{"compound": "monoclinic Ga₂O₃", "system": "F on the O site neighboring In on the Ga site (FO–InGa)", "method": "HSE", "binding energy Eb for F_O⁺ + In_Ga⁰ ⇌ (F_O–In_Ga)⁺ (> 0 is attractive) [eV]": 0.00}
{"compound": "monoclinic As₃BiS₆(101̄)", "space_group": "P2₁/m", "system": "outermost layer As, subsurface S, from the bulk band edges", "method": "HSE", "ionization potential [eV]": 5.43}
{"compound": "CaCu2O4", "space_group": "I41/a", "system": "(110) surface, ending in half a plane of Ca over O, from the bulk band edges", "method": "HSE", "electron affinity [eV]": 4.61}
{"compound": "trigonal NaTb(SO₄)₂·H₂O(112̄0)", "space_group": "P3₁21", "system": "outermost layer 2 H, subsurface O (out of 3 O) and 2 O, from the bulk band edges", "method": "r²SCAN", "remark": "4f levels left out", "electron affinity [eV]": 0.84}